* zinc blende gallium monophosphide, (Si_Ga + O_P) complex, charge +1, spin 1/2, about Cs symmetry, nucleus: P with 4 Ga at 2.33 to 2.38 Å, 2.33 Å from the atom with the most spin, mean of 2 alike: DFT-HSE06 (remark: this charge is never the stable one; the isotropic part lacks core polarization) smallest-magnitude principal value of the ³¹P hyperfine tensor 22.1 MHz, ³¹P principal hyperfine coupling constant (intermediate in magnitude) 24.4 MHz, ³¹P principal hyperfine coupling constant (largest in magnitude) 51.2 MHz